First-principles data

Calculations on a boron-on-sulfur substitution (B_S) in trigonal Bi3Te2S (P-3m1) (1 of 6 replaced) with r2SCAN+rVV10 yield a lattice constant a of 4.307 Å, a lattice constant c of 23.64 Å, a mean distance from the doped site to its 3 nearest neighbours of 2.486 Å and a change in volume per atom of -1.350 %.

With r²SCAN, we obtain for a zirconium-on-scandium substitution (Zr_Sc) (4-fold site) in orthorhombic Sc5Si2Sb (Fmmm) (1 of 20 replaced) a lattice constant a of 10.20 Å, a lattice constant b of 10.21 Å, a lattice constant c of 12.75 Å, a mean distance from the doped site to its 4 nearest neighbours of 2.801 Å and a change in volume per atom of -0.123 %.

Calculations on a zirconium-on-zinc substitution (Zr_Zn) in B1 zinc oxide (1 of 27 replaced) with r²SCAN yield a lattice constant a of 4.315 Å, a mean distance from the doped site to its 6 nearest neighbours of 2.112 Å and a change in volume per atom of 3.357 %.

With GGA-PBEsol, we obtain for tetragonal Zr14VNi12Al3 (P4/m) a lattice constant a of 7.081 Å and a lattice constant c of 9.782 Å.